Calculated properties

Within PBE0@PBE, a sheet of BN is found to have a computed direct gap E$_{g}$,dir of 6.827 eV.
orthorhombic Ba1 Hf2 O6 Pb1 [Pmm2] was studied in PBE0@PBE, where its computed direct gap E$_{g}$,dir equals 5.695 eV.
trigonal Mg6 S5 Se1 [P3m1] was studied in HSE06@PBE, where its computed direct gap E$_{g}$,dir equals 3.716 eV.
Within r2SCAN meta-GGA, GeSiO4 [P-6m2] is found to have a computed direct gap E$_{g}$,dir of 5.025 eV.